First-principles data

[one-shot HSE06 on r²SCAN+rVV10 orbitals and geometries] a free-standing (111) film of 5 cation layers cut from cubic (Fm-3m) HfO2, at -1.5% biaxial strain, bare, held to its symmetry (remark: not checked against measurements; keeps its phase only while its symmetry is held; the k-mesh can miss a band edge): ionization energy averaged over both surfaces = 8.09 eV, EA (average of both surfaces) = 2.37 eV, calculated energy band gap (counting any surface states) = 5.71 eV